{"formula": "Au2Pt7", "sg": "P-31m, no. 162", "xc": "DFT-PBEsol", "lowest optical phonon at the zone centre (negative if imaginary) [cm⁻¹]": 66.81}
{"formula": "Al4In4P5Sb3", "sg": "Pm, no. 6", "case": "neutral Sb-on-P antisite (site 5 of 5), pure-element reservoirs, 64-atom supercell", "xc": "AM05", "remark": "doubtful: it includes the strain energy of another functional's geometry", "defect formation energy [eV]": 0.71}
{"formula": "Cl6Mn2Pb(11-20) slab", "sg": "P-31m, no. 162", "case": "6.4 Å thin film", "xc": "HISS", "theoretical band gap [eV]": 4.96}
{"formula": "AlMnPtTi(1 1 0) slab", "sg": "F-43m, no. 216", "case": "8.5 Å thin film", "xc": "TASK", "remark": "doubtful", "largest spin moment on one atom [μB]": 4.391}
{"formula": "CdMg4O8Zn3", "sg": "Pm, no. 6", "case": "neutral Zn vacancy (site 3 of 3), cell size N_atoms = 32", "xc": "DFT-r2SCAN", "net spin moment of the cell [μB]": 2, "largest spin moment on one atom [μB]": 0.509}
{"formula": "HfCoAl2", "sg": "P4/mmm", "case": "Zr substituting for Hf, 1 in 8", "xc": "optB86b-vdW", "remark": "doubtful", "spin polarisation near the Fermi level [%]": -2.85, "net spin moment of the cell [μB]": 3.108}
{"formula": "CrNi7", "sg": "P4/mmm, no. 123", "case": "vanadium incorporated on the Cr sublattice, 1 of 4 replaced", "xc": "DFT-PBEsol", "remark": "doubtful", "lattice constant a [Å]": 4.917, "lattice constant c [Å]": 3.457, "mean distance from the doped site to its 12 nearest neighbours [Å]": 2.453, "change in volume per atom [%]": 0.431}
{"formula": "Bi2S2Te", "sg": "Cm, no. 8", "xc": "MACE-MPA-0+D3(BJ) (machine-learned potential)", "volume [Å³ per atom]": 28.3}
{"formula": "δ-AuSn", "case": "Ru incorporated on the Au sublattice, 1 of 16 replaced", "xc": "MS0", "density of states within about 0.4 eV of the Fermi level [states/eV per atom]": 0.354}
{"formula": "NbMo3S2Se6", "sg": "P-6m2", "xc": "r2SCAN+D3(BJ)", "lattice constant a [Å]": 3.304, "lattice constant c [Å]": 25.63}
{"formula": "Gd6AsO8", "sg": "Cm", "case": "close pair", "xc": "HSE12s", "remark": "doubtful: it includes the strain energy of another functional's geometry", "interaction energy of the pair (negative for attraction) [eV]": -8.178}
{"formula": "Se2TeTi3", "sg": "C2/m, no. 12", "xc": "rev-vdW-DF2", "remark": "doubtful: it relaxed to a cell whose proportions differ from the given one's by over 8%", "volume [Å³ per atom]": 19.9}
{"formula": "AlMnSi(1 1 0) slab", "sg": "I4mm, no. 107", "case": "8.5 Å thin film", "xc": "optPBE-vdW", "net moment [μB per atom]": 0.33}
{"formula": "wurtzite-stannite Cu2HgS4Si", "case": "Fe incorporated on the Cu sublattice, 1 of 8 replaced", "xc": "r2SCANh", "theoretical widest gap near the Fermi level [eV]": 0.583, "theoretical gap between filled and empty levels [eV]": 0.407, "net spin moment of the cell [μB]": 3, "largest spin moment on one atom [μB]": 2.776}
{"formula": "Ag2SbSeTe2", "sg": "Cm, no. 8", "case": "neutral Se-on-Ag antisite, pure-element reservoirs, 36-atom supercell", "xc": "DFT-r2SCAN", "remark": "doubtful: it includes the strain energy of another functional's geometry", "defect formation energy [eV]": 0.48}
{"formula": "GeSc2Te4", "sg": "R3m, no. 160", "xc": "DFT (LDA)", "energy of formation [eV per atom]": -0.91}
{"formula": "orthorhombic GeMnNi", "sg": "Pnma, no. 62", "case": "neutral Ge-on-Mn antisite, pure-element reservoirs, 24-atom supercell", "xc": "r2SCAN+rVV10", "remark": "doubtful: it includes the strain energy of another functional's geometry", "defect formation energy [eV]": 2.32}
{"formula": "Cs2F4Pd", "sg": "P4/mmm, no. 123", "case": "Sr incorporated on the Cs sublattice, 1 of 8 replaced", "xc": "DFT-r2SCAN", "lattice constant c [Å]": 3.901, "mean distance from the doped site to its 8 nearest neighbours [Å]": 2.565, "change in volume per atom [%]": -4.974}
{"formula": "Co2PtTe4", "sg": "Fd-3m", "case": "neutral Pt vacancy, 28-atom cell", "xc": "DFT-HSE06", "density of states within about 0.4 eV of the Fermi level [states/eV per atom]": 0.309}
{"formula": "La2Zn3Al6", "sg": "P31m", "case": "Hf substituting for La, 1 in 6", "xc": "DFT-HSE06", "density of states within about 0.4 eV of the Fermi level [states/eV per atom]": 0.214}
{"formula": "H6Li2Pt(1 1 1) slab", "sg": "Fm-3m, no. 225", "case": "7.6 Å thin film", "xc": "WC", "electron affinity [eV]": 2.87}
{"formula": "As4Cu2Fe2Sr3", "sg": "P-3m1, no. 164", "case": "Eu incorporated on the Sr sublattice (next to 6 As and 6 Cu), 1 of 9 replaced", "xc": "DFT-HSE06", "density of states within about 0.4 eV of the Fermi level [states/eV per atom]": 0.130, "spin polarisation near the Fermi level [%]": -47.11, "net spin moment of the cell [μB]": 30.67, "largest spin moment on one atom [μB]": 6.974}
{"formula": "AuAlClBr3", "sg": "P1", "xc": "r2SCAN+D4", "hole mass (harmonic mean over directions) [m_e]": 0.977}
{"formula": "NbIrCo4", "sg": "F-43m", "case": "neutral Co vacancy, 24-atom cell", "xc": "DFT-PBEsol", "density of states within about 0.4 eV of the Fermi level [states/eV per atom]": 1.273, "spin polarisation near the Fermi level [%]": -47.09, "net spin moment of the cell [μB]": 20.99, "largest spin moment on one atom [μB]": 1.461}